DFT results

compound; space group; case; theory; remark; result
HfSiC₂; R3m; -; SevenNet-l3i5+D3(BJ) (machine-learned potential); without LO-TO splitting; highest zone-center phonon 863 cm-1
Ti4B3C; Pm; +2.4% biaxial strain in the (001) plane; optB88-vdW; -; density of states within about 0.2 eV of the Fermi level 0.498 states/eV per atom